According to DD-PBE0, the O-site F dopant in low-density a-InGaZnO4 (5.24 g/cc) (O site, d(O–Ga) = 1.86, 1.90 Å and d(O–Zn) = 2.03, 2.27 Å in the defect-free cell, EF = E_CBM, chemical potentials from ½F2 and ½O2) (remark: a learned potential made the glass; not checked against measurements; one site in one model; the ion has left its site, so it's more like an interstitial near a neutral vacancy) has a formation energy (charge -1) of 0.14 eV.
At the LAK on r2SCAN geometries level, β-Ga2O3 (C2/m) with Si on 1.67% of the Ga sites (6.3×10²⁰ cm⁻³) (periodic array of neutral dopants, site beside 4 O, at the undoped r2SCAN lattice, no spin-orbit coupling) (remark: the same calculation in HSE06 missed its lab check) shows an optical effective mass along a (undoped host with as many electrons in rigid bands) of 0.400 m_e, an optical effective mass along b (undoped host with as many electrons in rigid bands) of 0.393 m_e and an optical effective mass normal to a and b (undoped host with as many electrons in rigid bands) of 0.386 m_e.
According to r2SCAN+rVV10//rev-vdW-DF2, the elementary step RuO4* + * → RuO3* + O* on Ru(0001) (remark: the same calculation in rev-vdW-DF2 missed its lab check; it probably has a faster way to split; the saddle is mainly another motion than the bond's breaking; further bonds break past the saddle) has an activation barrier from the adsorbed reactant of 0.08 eV and an energy of the transition state relative to the gas-phase reactant of -5.36 eV.
At the DFT-HSE06 level, Ir_Al in sapphire (aluminum(III) oxide) (net spin moment: 1 μB for charge -1, 2 μB for charge -2) (remark: one charge is never the lowest (negative U); the spin is unsure; such values missed their lab check) shows a relaxation energy (charge -1, from the geometry of charge -2) of 1.85 eV, a Huang Rhys factor (charge -1, from the geometry of charge -2) of 39, an effective phonon energy (charge -1, along the -1/-2 configuration coordinate) of 41 meV, a relaxation energy (charge -2, from the geometry of charge -1) of 1.83 eV, a Huang Rhys factor (charge -2, from the geometry of charge -1) of 44 and an effective phonon energy (charge -2, along the -1/-2 configuration coordinate) of 35 meV.
At the LAK on r2SCAN geometries level, an O atom (bonded to 1 Ga and 3 Zn; to 1 Ga and 2 Zn without the defect; 3.70 Å from the defect) at an O vacancy (charge +2; the missing O was bonded to 1 In and 3 Zn; nearest metals Zn at 1.8 Å, Zn at 2.4 Å, Zn at 2.5 Å, Zn at 2.9 Å and In at 3.2 Å) in amorphous multicomponent oxide with In, Ga and Zn cations in a mole ratio of 5:1:6 (remark: such values missed their lab check; a learned potential made the glass) shows a quadrupole coupling C_Q of ¹⁷O of -3.55 MHz.
At the r2SCAN+rVV10 level, thiophene adsorbed on bare Mo(110) (molecular adsorption, coverage 0.89 nm⁻²) (remark: at best metastable, as a reacted form is lower in r2SCAN+rVV10) shows a shortest bond from adsorbate S to surface Mo of 2.46 Å, a shortest bond from adsorbate C to surface Mo of 2.15 Å, a largest change in S-C bond length on adsorption of 0.146 Å, a largest change in C-C bond length on adsorption of 0.103 Å and a largest change in C-H bond length on adsorption of 0.024 Å.
At the PBE0-D3(BJ)//ωB97X-D3(BJ) level, the gas-phase ion-pair formation e⁻ + SiMe2(iBu) → SiMe(iBu)⁺ + CH3⁻ + e⁻ (remark: not checked against measurements) shows a thermochemical threshold energy at 0 K of 10.04 eV.
At the HISS + one-dimensional multiphonon theory with HSE06 coupling level, interstitial N in monoclinic HfO2 in P21/c (net spin 0 μB at charge +1 and 1 μB at charge 0, in a metastable form at charge +1) (remark: a lower electronic state was found; one vibration describes it poorly; from an extrapolated curve; other routes probably dominate; such values missed their lab check badly, and real capture can be far faster) shows a direct multiphonon capture cross-section at 300 K (electron capture at charge +1) of 1.8e-19 cm².
At the PBEsol on r2SCAN+rVV10 geometries level, a slab model of the monoclinic HfO2 (001) surface (P21/c, free-standing, 6 cation layers) (2×1 cell, bare, doped with 1 La for Hf and 1 interstitial H per 53 Å² cell, dopants in the middle layers) (remark: not checked against measurements) shows a solution energy (taking up hexagonal La2O3 and H2O and giving off monoclinic HfO2) of 0.932 eV per La and a magnitude of the change on doping in the vacuum-level step of 0.21 eV.
According to r2SCAN+rVV10, the reaction H2S(g) → SH* + H* (dissociative adsorption) at the two atoms of one dimer (bare Si and bare Si) on otherwise chlorine-terminated Si(001) 2x1 surface (2.36 nm² slab cell) has a S-Si distance at the transition state (a bond that the reaction forms) of 2.31 Å, a H-Si distance at the transition state (a bond that the reaction forms) of 2.09 Å, a S-H distance at the transition state (a bond that the reaction breaks) of 1.52 Å and a lower bound on the transition state's imaginary frequency of 539 cm-1.
At the r2SCAN + spin-orbit coupling + Boltzmann transport with a constant mean free path level, Zr5Sb3S in P63/mcm (r2SCAN structure) (remark: the same calculation in r2SCAN missed its lab check; a component's sign depends on the scattering that is assumed; so anisotropic that a polycrystal's value can lie far from the mean) shows an ordinary weak-field Hall coefficient at 295 K (negative if electron-like) (field along a) of 4.02 ×10⁻¹⁰ m³/C, an ordinary weak-field Hall coefficient at 295 K (negative if electron-like) (field along c) of 14.9 ×10⁻¹⁰ m³/C and an ordinary weak-field Hall coefficient at 295 K (negative if electron-like) (averaged over directions) of 7.66 ×10⁻¹⁰ m³/C.
According to DFT (LDA), In-doped polar orthorhombic ZrO2 (Pca2₁) with In on 6.25% of cation sites and charge-compensating vacancies on 1.56% of O sites (biaxially strained (-2%) (111) film, one Zr30In2O63 special quasi-random supercell, monodomain state, direction 1 the long axis and direction 3 the polar axis, with P measured from fluorite) (remark: not checked against measurements) has an elastic constant C44 of 81 GPa, an elastic constant C55 of 88 GPa and an elastic constant C66 of 118 GPa.
According to CCSD(T)//PBE0-D3(BJ), the gas-phase reaction Rh(MeCp)(CO)2 + NH3 → Rh(NH2)(CO)2 + MeCpH (remark: not checked against measurements; the saddle lies below the separated products; the barrier from the reactants' complex may be much higher) has an activation enthalpy at 298 K (one step, from separated reactants) of 130.8 kJ/mol.
According to DFT-r2SCAN, an O atom (bonded to 4 Zn; 2.74 Å from the defect) at interstitial H (charge +1; as a hydroxyl; nearest metals Zn at 2.4 Å, Zn at 2.4 Å, Zn at 2.6 Å, Zn at 2.8 Å and Zn at 2.8 Å) in amorphous Ga-Zn mixed oxide with a molar Ga-to-Zn ratio of 1:5 (remark: such values missed their lab check; a learned potential made the glass; includes a lasting rearrangement of the glass) has a quadrupole coupling C_Q of ¹⁷O of 2.42 MHz and a field-gradient asymmetry η of 0.85.
According to r2SCAN+rVV10, oxygen-deficient antipolar Pbca ZrO2 with cation fractions of 6.25% Y and 3.12% Si compensated by vacancies at 1.56% of the oxygen positions (fully relaxed Zr29Y2SiO63 supercell, one special quasi-random structure) (remark: not checked against measurements) has an energy relative to the polar Pca21 phase of -1.6 meV per formula unit.
At the HSE06-D3(BJ)//r2SCAN+rVV10 level, the reaction O-H* + SiH3(NSi2H6) → O-SiH2(NSi2H6)* + H2 (first ligand exchange) on (101)-oriented alpha-cristobalite SiO2 with a silanol number of 4.9 OH/nm2 (all single silanols) (periodic cell with a 1.63 nm² cross section) shows a calculated gap of the thin slab with its surface states (before the step) of 7.75 eV, a highest occupied level of the slab (before the step, relative to vacuum) of -9.19 eV, a lowest unoccupied level of the slab (before the step, relative to vacuum) of -1.44 eV, a calculated gap of the thin slab with its surface states (at the transition state) of 5.81 eV, a calculated gap of the thin slab with its surface states (after the step, with any gaseous product gone) of 6.35 eV and a highest occupied level of the slab (after the step, with any gaseous product gone, relative to vacuum) of -7.63 eV.
At the harmonic transition-state theory on optB88-vdW//rev-vdW-DF2 level, cyclo[CH(CH2CH3)CH2CH2CH2CH2]_ads → cyclo[C(CH2CH3)CH2CH2CH2CH2]_ads + H_ads at the iridium (211) surface (remark: the same calculation in rev-vdW-DF2 missed its lab check on barriers) shows a log10 of the forward rate constant in s⁻¹ (200 °C) of 7.7, a log10 of the forward rate constant in s⁻¹ (300 °C) of 8.5, a log10 of the forward rate constant in s⁻¹ (400 °C) of 9.1, a log10 of the backward rate constant in s⁻¹ (300 °C, per site at unit coverages) of 3.9 and a log10 of the reaction probability per collision from the gas (300 °C) of 0.0.
At the ωB97M-V//ωB97X-D3(BJ) level, the gas-phase dissociative ionization e⁻ + Rh(acac)3 → Rh(acac)2 + acac⁺ (rearranged) + 2 e⁻ (acac: acetylacetonato) (remark: not checked against measurements) shows a thermochemical threshold energy at 0 K of 11.13 eV.
At the r2SCAN + spin-orbit coupling + Boltzmann transport with a constant mean free path level, PtIn2 in Fm-3m (r2SCAN structure) (remark: the same calculation in r2SCAN missed its lab check) shows an apparent carrier density from the size of the mean Hall coefficient at 295 K of 9.25 ×10²² cm⁻³ and a Hall mobility at 295 K per nm of mean free path of 0.689 cm²/(V s).
At the r2SCAN on HSE06 geometries level, Zn_Ga in β-gallium sesquioxide in C2/m (charge +1, spin 1, on the Ga site with 4 O at a mean 1.84 Å, about Cs symmetry, nucleus: O with 3 Ga at 1.87 to 2.03 Å, 2.37 Å from the atom with the most spin, mean of 2 alike) (remark: in a test radical the isotropic part was over 25% off the all-electron value) shows an isotropic ¹⁷O hyperfine coupling a of -30.3 MHz and an axial ¹⁷O hyperfine coupling b (A∥ = a + 2b) of -21.1 MHz.
According to r2SCAN+rVV10, the SnS monolayer (SnS structure type) (with +2% biaxial strain applied, after relaxing an initially polar structure) (remark: not checked against measurements) has a 2D stress along the armchair axis (positive if tensile) of 0.59 N/m and a 2D stress along the zigzag axis (positive if tensile) of 1.08 N/m.
According to HSE06-D3(BJ)//r2SCAN+rVV10, the etch step (*Ge)(*GeH)2GeH + H2O(g) + H2O(g) → (*GeH)2GeH(OH) + *GeH + H2O(g) (H2O breaking the Ge-Ge back bond, with a second H2O as the proton's relay) on (110) surface of germanium with every outermost atom terminated by a single hydrogen atom (periodic slab with a lateral area of 1.36 nm²) (remark: its k-points omit Γ, so the gap may be too wide) has a calculated gap of the thin slab with its surface states (before the step) of 2.47 eV, a highest occupied level of the slab (before the step, relative to vacuum) of -5.15 eV, a lowest unoccupied level of the slab (before the step, relative to vacuum) of -2.68 eV, a calculated gap of the thin slab with its surface states (after the step, with any gaseous product gone) of 2.49 eV, a highest occupied level of the slab (after the step, with any gaseous product gone, relative to vacuum) of -5.01 eV and a lowest unoccupied level of the slab (after the step, with any gaseous product gone, relative to vacuum) of -2.52 eV.
According to RPBE//rev-vdW-DF2, CH3NCH adsorbed on the Al/Rh termination of RhAl(110) (remark: the same calculation in rev-vdW-DF2 missed its lab check) has a formation energy (against CH4(g), NH3(g) and H2(g)) of 3.02 eV.
According to PBE0-D3(BJ)//ωB97X-D3(BJ), the gas-phase ion-pair formation e⁻ + GeMeI3 → GeI3⁻ + CH3⁺ + e⁻ (remark: not checked against measurements) has a thermochemical threshold energy at 0 K of 9.19 eV.